{"formula": "lanthanum scandium indium oxide (La2ScInO6)", "sg": "P2_1/c", "case": "holes", "xc": "r2SCAN+SOC", "Seebeck coefficient at 300 K (doping 1e+18 per cm³) [μV/K]": 531, "Seebeck coefficient at 300 K (doping 1e+19 per cm³) [μV/K]": 335, "Seebeck coefficient at 300 K (doping 1e+20 per cm³) [μV/K]": 162, "Seebeck coefficient at 300 K (doping 1e+21 per cm³) [μV/K]": 87}
{"formula": "K2CuVS4", "sg": "Fddd", "case": "electrons", "xc": "HSE06+SOC", "Seebeck coefficient at 300 K (doping 1e+18 per cm³) [μV/K]": -677, "Seebeck coefficient at 300 K (doping 1e+19 per cm³) [μV/K]": -479, "Seebeck coefficient at 300 K (doping 1e+20 per cm³) [μV/K]": -284, "Seebeck coefficient at 300 K (doping 1e+21 per cm³) [μV/K]": -101}
{"formula": "BaBOF3", "sg": "P2_1/c", "case": "mobile electrons", "xc": "r2SCAN+SOC", "Seebeck coefficient at 300 K (doping 1e+18 per cm³) [μV/K]": -414, "Seebeck coefficient at 300 K (doping 1e+19 per cm³) [μV/K]": -223, "Seebeck coefficient at 300 K (doping 1e+20 per cm³) [μV/K]": -79, "Seebeck coefficient at 300 K (doping 1e+21 per cm³) [μV/K]": -51}
{"formula": "K3Na2LiTeO6", "sg": "Cc", "case": "holes", "xc": "r2SCAN+SOC", "remark": "The holes are so heavy that they may hop rather than move in bands, which the calculation assumes", "Seebeck coefficient at 300 K (doping 1e+18 per cm³) [μV/K]": 752, "Seebeck coefficient at 300 K (doping 1e+19 per cm³) [μV/K]": 553, "Seebeck coefficient at 300 K (doping 1e+20 per cm³) [μV/K]": 356, "Seebeck coefficient at 300 K (doping 1e+21 per cm³) [μV/K]": 164}
{"formula": "La2Mo2O9", "sg": "P1", "case": "electrons", "xc": "r2SCAN+SOC", "remark": "The electrons are so heavy that they may hop rather than move in bands, which the calculation assumes", "Seebeck coefficient at 300 K (doping 1e+18 per cm³) [μV/K]": -699, "Seebeck coefficient at 300 K (doping 1e+19 per cm³) [μV/K]": -501, "Seebeck coefficient at 300 K (doping 1e+20 per cm³) [μV/K]": -303, "Seebeck coefficient at 300 K (doping 1e+21 per cm³) [μV/K]": -106}
{"formula": "Cu2BeSnTe4", "sg": "I-4", "case": "electrons", "xc": "r2SCAN+SOC", "remark": "The undoped crystal's own electrons and holes change the coefficient by 10 μV/K or more up to 10¹⁸ per cm³ at 300 K, up to 10¹⁹ at 600 K and up to 10²⁰ at 900 K, and the second set's often at heavier doping and lower temperature too. Those values hang on the gap, and on giving electrons and holes the same relaxation time. r2SCAN usually makes a gap too narrow. HSE06 gives these bands a gap of 0.57 eV", "Seebeck coefficient at 300 K (doping 1e+18 per cm³) [μV/K]": -217, "Seebeck coefficient at 300 K (doping 1e+19 per cm³) [μV/K]": -199, "Seebeck coefficient at 300 K (doping 1e+20 per cm³) [μV/K]": -82, "Seebeck coefficient at 300 K (doping 1e+21 per cm³) [μV/K]": -28}
{"formula": "Nd2O2Se", "sg": "P-3m1", "case": "holes", "xc": "r2SCAN+SOC", "Seebeck coefficient at 300 K (doping 1e+18 per cm³) [μV/K]": 488, "Seebeck coefficient at 300 K (doping 1e+19 per cm³) [μV/K]": 294, "Seebeck coefficient at 300 K (doping 1e+20 per cm³) [μV/K]": 128, "Seebeck coefficient at 300 K (doping 1e+21 per cm³) [μV/K]": 38}
{"formula": "AgCNH2S2", "sg": "I-42d", "case": "holes", "xc": "HSE06+SOC", "Seebeck coefficient at 300 K (doping 1e+18 per cm³) [μV/K]": 710, "Seebeck coefficient at 300 K (doping 1e+19 per cm³) [μV/K]": 512, "Seebeck coefficient at 300 K (doping 1e+20 per cm³) [μV/K]": 317, "Seebeck coefficient at 300 K (doping 1e+21 per cm³) [μV/K]": 136}
{"formula": "barium indium gallium oxide (Ba2InGaO5)", "sg": "Imma", "case": "mobile electrons", "xc": "HSE06+SOC", "Seebeck coefficient at 300 K (doping 1e+18 per cm³) [μV/K]": -334, "Seebeck coefficient at 300 K (doping 1e+19 per cm³) [μV/K]": -152, "Seebeck coefficient at 300 K (doping 1e+20 per cm³) [μV/K]": -41}
{"formula": "Dy3InC", "sg": "Pm-3m", "case": "electrons", "xc": "r2SCAN+SOC", "remark": "The undoped crystal's own electrons and holes change the coefficient by 10 μV/K or more up to 10²⁰ per cm³ at 300 K, up to 10²⁰ at 600 K and up to 10²¹ at 900 K, and the second set's often at heavier doping and lower temperature too. Those values hang on the overlap, and on giving electrons and holes the same relaxation time. r2SCAN can close a real gap. In the DFT code and without spin-orbit coupling, HSE06 gives these bands no gap", "Seebeck coefficient at 300 K (doping 1e+18 per cm³) [μV/K]": -45, "Seebeck coefficient at 300 K (doping 1e+19 per cm³) [μV/K]": -48, "Seebeck coefficient at 300 K (doping 1e+20 per cm³) [μV/K]": -64, "Seebeck coefficient at 300 K (doping 1e+21 per cm³) [μV/K]": -36}
{"formula": "potassium tetrafluoroargentate(III)", "sg": "I4/mcm", "case": "holes", "xc": "r2SCAN+SOC", "remark": "The holes are so heavy that they may hop rather than move in bands, which the calculation assumes", "Seebeck coefficient at 300 K (doping 1e+18 per cm³) [μV/K]": 744, "Seebeck coefficient at 300 K (doping 1e+19 per cm³) [μV/K]": 546, "Seebeck coefficient at 300 K (doping 1e+20 per cm³) [μV/K]": 353, "Seebeck coefficient at 300 K (doping 1e+21 per cm³) [μV/K]": 189}
{"formula": "Ca3Sn2O7", "sg": "Cmcm", "case": "electrons", "xc": "r2SCAN+SOC", "Seebeck coefficient at 300 K (doping 1e+18 per cm³) [μV/K]": -388, "Seebeck coefficient at 300 K (doping 1e+19 per cm³) [μV/K]": -199, "Seebeck coefficient at 300 K (doping 1e+20 per cm³) [μV/K]": -62}
{"formula": "Ba2Sr2As2O", "sg": "I4/mmm", "case": "mobile electrons", "xc": "HSE06+SOC", "Seebeck coefficient at 300 K (doping 1e+18 per cm³) [μV/K]": -346, "Seebeck coefficient at 300 K (doping 1e+19 per cm³) [μV/K]": -163, "Seebeck coefficient at 300 K (doping 1e+20 per cm³) [μV/K]": -48}
{"formula": "lanthanum bismuth sulfide (LaBi3S6)", "sg": "P2_1/m", "case": "holes", "xc": "r2SCAN+SOC", "remark": "The undoped crystal's own electrons and holes change the coefficient by 10 μV/K or more up to 10¹⁸ per cm³ at 900 K, and the second set's often at heavier doping and lower temperature too. Those values hang on the gap, and on giving electrons and holes the same relaxation time. r2SCAN usually makes a gap too narrow. HSE06 gives these bands a gap of 1.32 eV", "Seebeck coefficient at 300 K (doping 1e+18 per cm³) [μV/K]": 572, "Seebeck coefficient at 300 K (doping 1e+19 per cm³) [μV/K]": 375, "Seebeck coefficient at 300 K (doping 1e+20 per cm³) [μV/K]": 192, "Seebeck coefficient at 300 K (doping 1e+21 per cm³) [μV/K]": 65}
{"formula": "dysprosium arsenate", "sg": "I4_1/amd", "case": "holes", "xc": "r2SCAN+SOC", "Seebeck coefficient at 300 K (doping 1e+18 per cm³) [μV/K]": 748, "Seebeck coefficient at 300 K (doping 1e+19 per cm³) [μV/K]": 550, "Seebeck coefficient at 300 K (doping 1e+20 per cm³) [μV/K]": 356, "Seebeck coefficient at 300 K (doping 1e+21 per cm³) [μV/K]": 179}
{"formula": "lanthanum disulfide", "sg": "Pnma", "case": "holes", "xc": "r2SCAN+SOC", "remark": "The undoped crystal's own electrons and holes change the coefficient by 10 μV/K or more up to 10¹⁸ per cm³ at 900 K, and the second set's often at heavier doping and lower temperature too. Those values hang on the gap, and on giving electrons and holes the same relaxation time. r2SCAN usually makes a gap too narrow. HSE06 gives these bands a gap of 1.30 eV", "Seebeck coefficient at 300 K (doping 1e+18 per cm³) [μV/K]": 593, "Seebeck coefficient at 300 K (doping 1e+19 per cm³) [μV/K]": 395, "Seebeck coefficient at 300 K (doping 1e+20 per cm³) [μV/K]": 200, "Seebeck coefficient at 300 K (doping 1e+21 per cm³) [μV/K]": 45}